[PET-MAD-S 1.6 (machine-learned potential)] monoclinic Ga₃BNAs₃ (Cm, #8): enthalpy of formation = -0.13 eV per atom
[HSE06+D3] rhombohedral ScHI₂ (R3m, #160): calculated energy gap = 2.92 eV
[DFT-r2SCAN] trigonal Co₃Mn₂Ge (P3̄m1, #164): net spin moment = 1.50 μB/atom
[SevenNet-0 (machine-learned potential)] tetragonal SnAl₂S (I4̄2d, #122): enthalpy of formation = -0.34 eV per atom
[TASK] Cs2AuH5 (I4mm), -2% biaxial strain in the (001) plane: hole eff. mass (directional harmonic avg.) = 1.818 mₑ
[DFT-PBEsol] Ag3HfF7 (Cm) (remark: without LO-TO splitting): highest phonon wavenumber at q = 0 (without LO–TO splitting) = 553 cm⁻¹
[DFT-PBEsol] tetragonal Ga₄CoSc₅ (P4/mmm, #123): lattice parameter a = 3.202 Å, lattice constant c = 17.01 Å, density ρ = 5.359 g/cm³, average distance from each atom to its closest neighbor = 2.816 Å, smallest first-neighbour distance of gallium = 2.853 Å, longest Ga–neighbour distance in the first coordination sphere = 3.538 Å
[AM05] MoNiCuAl (P4mm): electronic DOS in a window of about ±0.2 eV centered on the Fermi energy = 0.493 states/eV per atom, average Fermi velocity = 4.863 10⁵ m/s
[PET-OMat-S (machine-learned potential)] hexagonal PdTiGe (P6̄m2, #187): Debye characteristic temperature from elastic data = 358.2 K
[HSE06+D3] trigonal SnTi₂HfS₈ (P3m1, #156), at 1 GPa: CBM effective mass = 0.88 mₑ
[PET-OMAD-S+D3(BJ) (machine-learned potential)] monoclinic GaAs₃Sb₄Se₄Te₈ (Pm, #6): softest optical mode frequency at q = 0 (negative if unstable) = 31.23 cm⁻¹
[DFT-r2SCAN] NbRuCo2 (Amm2): V/N = 12.8 A^3/atom